DFT results

We ran r2SCAN on HSE06 geometries on Co in an interstitial position in zinc-blende SiGe (an ordered alloy, charge 0, spin 3/2, about Td symmetry, nucleus: Co with 4 Si at 2.44 to 2.45 Å and 6 Ge at 2.80 to 2.81 Å, part of the defect and with the most spin) (remark: not checked against measurements) and found that its quadrupole coupling eQVzz/h of ⁵⁹Co is 0.00 MHz.

We ran rev-vdW-DF2 on the band of the bend of NH bonded to Mo and N (the lower in wavenumber of 2 such; one mode per cell) at the reacting site after the step O-MoCl4* + N2H4 → O-MoCl3(NHNH2)* + HCl (earlier: MoCl5 binds at O-H and loses Cl as HCl) on α-cristobalite SiO₂(101) surface with 4.9 single silanol groups per nm² (1.6 nm² surface cell) (remark: such values missed their lab check in r2SCAN+rVV10; the product may have lower forms) and found that its harmonic wavenumber is 722 cm-1.